Computed values

compound & space group & functional & result \\
\hline
C$_{16}$H$_{12}$Cl$_2$O$_4$ & P$\bar{1}$ & r2SCAN+rVV10 & C–H nearest-neighbor distance 1.08 Å; C–O nearest-neighbor distance 1.21 Å; nearest-neighbour C–C distance 1.38 Å; C–Cl nearest-neighbor distance 1.73 Å \\
Y$_3$HfSb$_5$ & P6$_3$/mcm & r2SCAN+rVV10 & Hf–Sb nearest-neighbor distance 2.92 Å; nearest-neighbour Sb–Sb distance 3.09 Å; Y–Sb nearest-neighbor distance 3.15 Å \\
Rb3GaF6 & P-1 & r²SCAN & Ga–F nearest-neighbor distance 1.90 Å; Rb–F nearest-neighbor distance 2.67 Å \\
NaPd$_2$S$_3$ & P$\bar{3}$m1 & r²SCAN & Pd–S nearest-neighbor distance 2.34 Å; Na–S nearest-neighbor distance 2.94 Å \\
YNi$_{11}$Si & C2/m & r²SCAN & Ni–Si nearest-neighbor distance 2.29 Å; nearest-neighbour Ni–Ni distance 2.31 Å; Y–Ni nearest-neighbor distance 2.89 Å \\
CeOsP$_2$ & R$\bar{3}$m & r²SCAN & Os–P nearest-neighbor distance 2.45 Å; Ce–P nearest-neighbor distance 2.82 Å \\
ErYNCl3 & C2/m & r2SCAN+rVV10 & Er–N nearest-neighbor distance 2.20 Å; Y–N nearest-neighbor distance 2.28 Å; Er–Cl nearest-neighbor distance 2.71 Å; Y–Cl nearest-neighbor distance 2.76 Å \\
MgCdS2 & P-4m2 & r²SCAN & Mg–S nearest-neighbor distance 2.45 Å; Cd–S nearest-neighbor distance 2.54 Å \\
HfNb2Mo & P4/mmm & r²SCAN & Nb–Mo nearest-neighbor distance 2.77 Å; Hf–Nb nearest-neighbor distance 3.00 Å \\
Ca2LaS3 & P-3m1 & r²SCAN & Ca–S nearest-neighbor distance 2.85 Å; La–S nearest-neighbor distance 2.94 Å \\
Ta3SeBr4Cl3 & P3m1 & r2SCAN+rVV10 & Ta–Cl nearest-neighbor distance 2.42 Å; Ta–Se nearest-neighbor distance 2.51 Å; Ta–Br nearest-neighbor distance 2.66 Å \\
Ti$_6$RhPd$_5$ & Immm & r²SCAN & Ti–Rh nearest-neighbor distance 2.72 Å; Ti–Pd nearest-neighbor distance 2.74 Å \\
Fe$_2$Pt$_9$Ga & P4/mmm & r²SCAN & Fe–Pt nearest-neighbor distance 2.74 Å; nearest-neighbour Pt–Pt distance 2.74 Å; Pt–Ga nearest-neighbor distance 2.75 Å \\
Pd$_4$InSe$_8$ & F$\bar{4}$3m & r²SCAN & Pd–Se nearest-neighbor distance 2.50 Å; In–Se nearest-neighbor distance 2.61 Å \\
C$_{14}$H$_{18}$N$_6$ & P$\bar{1}$ & r2SCAN+rVV10 & C–H nearest-neighbor distance 1.09 Å; nearest-neighbour N–N distance 1.14 Å; C–N nearest-neighbor distance 1.50 Å \\
Na4GaIr3S8 & R-3m & r²SCAN & Ir–S nearest-neighbor distance 2.40 Å; Ga–S nearest-neighbor distance 2.48 Å; Na–S nearest-neighbor distance 2.80 Å \\
V2RhPd2 & I4/mmm & r²SCAN & V–Rh nearest-neighbor distance 2.63 Å; V–Pd nearest-neighbor distance 2.69 Å \\
AgMg$_2$AlS$_4$ & I$\bar{4}$2m & r²SCAN & Al–S nearest-neighbor distance 2.26 Å; Mg–S nearest-neighbor distance 2.45 Å; Ag–S nearest-neighbor distance 2.58 Å \\
Sc$_6$AsTe$_3$S$_2$ & C2/m & r²SCAN & Sc–S nearest-neighbor distance 2.61 Å; Sc–As nearest-neighbor distance 2.66 Å; Sc–Te nearest-neighbor distance 2.96 Å \\
Co2O3 & R-3 & r2SCAN+U & Co–O nearest-neighbor distance 1.89 Å \\
CsAsBrF3 & P-1 & r²SCAN & As–F nearest-neighbor distance 1.76 Å; As–Br nearest-neighbor distance 3.04 Å; Cs–F nearest-neighbor distance 3.11 Å \\
Rb3TaTe2Se2 & Fmm2 & r2SCAN+rVV10 & Ta–Se nearest-neighbor distance 2.38 Å; Ta–Te nearest-neighbor distance 2.65 Å; Rb–Se nearest-neighbor distance 3.39 Å \\
MgMo$_2$O$_2$(PO$_4$)$_2$ & P1 & r2SCAN+U & P–O nearest-neighbor distance 1.50 Å; Mo–O nearest-neighbor distance 1.79 Å; Mg–O nearest-neighbor distance 1.96 Å \\
Sr$_2$Rh$_4$IrSb$_3$ & P$\bar{4}$m2 & r²SCAN & Rh–Ir nearest-neighbor distance 2.57 Å; Rh–Sb nearest-neighbor distance 2.57 Å; Sr–Sb nearest-neighbor distance 3.41 Å \\
C$_{10}$H$_{20}$O$_2$ & P2$_1$ & r2SCAN+rVV10 & H–O nearest-neighbor distance 0.98 Å; C–H nearest-neighbor distance 1.09 Å \\
Ba$_2$AuGa & R3m & r2SCAN+rVV10 & Au–Ga nearest-neighbor distance 2.67 Å; Ba–Ga nearest-neighbor distance 3.40 Å; Ba–Au nearest-neighbor distance 3.41 Å \\
CoPt$_3$Se$_8$ & R$\bar{3}$m & r2SCAN+rVV10 & Co–Se nearest-neighbor distance 2.39 Å; Pt–Se nearest-neighbor distance 2.49 Å \\
Na$_3$AcO$_3$ & Pm$\bar{3}$m & r²SCAN & Ac–O nearest-neighbor distance 2.50 Å; Na–O nearest-neighbor distance 2.50 Å \\
Mg$_3$NiIr$_2$In$_3$ & P$\bar{6}$2m & r²SCAN & Ni–In nearest-neighbor distance 2.62 Å; Ir–In nearest-neighbor distance 2.77 Å; Mg–Ir nearest-neighbor distance 2.82 Å \\
Ca$_6$PdAg$_3$ & P2$_1$/m & r²SCAN & nearest-neighbour Ag–Ag distance 2.83 Å; Pd–Ag nearest-neighbor distance 2.94 Å; Ca–Pd nearest-neighbor distance 2.98 Å; Ca–Ag nearest-neighbor distance 2.99 Å \\
CsRaNbS$_4$ & P2$_1$/m & r2SCAN+rVV10 & Nb–S nearest-neighbor distance 2.26 Å; Ra–S nearest-neighbor distance 3.25 Å; Cs–S nearest-neighbor distance 3.56 Å \\
Ag3Al2F9 & R-3c & r²SCAN & Al–F nearest-neighbor distance 1.74 Å; Ag–F nearest-neighbor distance 2.66 Å \\